Computed values

| Compound | System | Functional | Remark | C_Q(⁶⁷Zn) [MHz] |
|---|---|---|---|---|
| amorphous InGaZnO4 | Zn atom (bonded to 5 O; 3.70 Å from the defect) at an O vacancy holding one H (charge +1; as H on metal; the missing O was bonded to 3 In and 1 Ga; nearest metals In at 2.1 Å, In at 2.2 Å, Ga at 2.3 Å, In at 2.3 Å and Ga at 3.3 Å) | LAK on r2SCAN geometries | such values missed their lab check; a learned potential made the glass | -8.8 |